DFT results

compound & functional & remark & result \\
\hline
amorphous Si-Ca-Al-O (cation ratio Si:Ca:Al = 67:28:5) & r2SCAN+rVV10 & a learned potential made the glass & density 2.591 g/cm³; modulus of elasticity 66.9 GPa; mean cation coordination number 4.56; average bond length d$_{avg}$ 1.918 Å; energy of formation ΔE$_{f}$ -3.10 eV atom⁻¹ \\
amorphous Ga-Zn-Sn-O (cation ratio Ga:Zn:Sn = 46:34:20) & r2SCAN+rVV10 & a learned potential made the glass & density 5.576 g/cm³; modulus of elasticity 102 GPa; mean cation coordination number 4.69; average bond length d$_{avg}$ 1.960 Å; energy of formation ΔE$_{f}$ -1.81 eV atom⁻¹ \\
amorphous Si54N40H6 at 2.490 g/cm³ & r2SCAN with HSE06's shift & a learned potential made the glass; this method failed a lab check: refractive index & index of refraction (n) for 633 nm light 2.755 \\
amorphous Zn47In40Sn13 oxide & DFT-r2SCAN & a learned potential made the glass & static relative permittivity ε$_{r}$ 15.2 \\
amorphous As19Se81 & r2SCAN+rVV10 & a learned potential made the glass & density 4.334 g/cm³; modulus of elasticity 13.3 GPa; average coordination number Z 2.20; average bond length d$_{avg}$ 2.393 Å; energy of formation ΔE$_{f}$ 0.0309 eV atom⁻¹ \\
amorphous (B$_{0.53}$Al$_{0.35}$Y$_{0.12}$)$_{2}$O$_{3}$ & r2SCAN with HSE06's shift & a learned potential made the glass & calculated optical band gap E$_{g}$ from the Tauc plot 6.75 eV; index of refraction (n) for 633 nm light 1.622 \\
amorphous Al$_{17.6}$Hf$_{9.6}$Si$_{8.4}$Y$_{4.4}$O$_{42}$N$_{18}$ & DFT-r2SCAN & a learned potential made the glass & static relative permittivity ε$_{r}$ 13.0 \\
amorphous Si-Al-Sr-O (cation ratio Si:Al:Sr = 57:26:17) & DFT-HSE06 & a learned potential made the glass & calculated bandgap with tail states 5.56 eV \\